Task: estimate the LDA result for Rh-site Ir in Al₂RhRu (Fm3̄m) (1 in 8) (remark: doubtful: it includes the strain energy of another functional's geometry).
Answer: substitution energy E_sub 0.15 eV